{"formula": "MgMoN2", "sg": "P63/mmc, hexagonal", "case": "gallium substituting for molybdenum, x_Ga = 5.56%", "xc": "HLE17", "theoretical maximum gap around the Fermi energy [eV]": 0.619, "theoretical E_LUMO − E_HOMO [eV]": 0.000}